Calculated properties

crystal, case, functional, ⁶⁹Ga nuclear quadrupole coupling eQV_zz/h [MHz], asymmetry parameter η, local spin population from Voronoi analysis [electrons], Ns↑ − Ns↓ in the atom's PAW sphere [electrons], local p-channel spin population (PAW-sphere projection) [electrons]
GaN (gallium nitride), "interstitial lithium adjacent to calcium at the gallium position (Li_i–Ca_Ga), charge +1, spin 1/2, about Cs symmetry, nucleus: Ga with 4 N at 1.93 to 1.95 Å, 3.27 Å from the atom with the most spin", HSE06 hybrid DFT, -4.35, 0.81, -0.003, -0.001, -0.001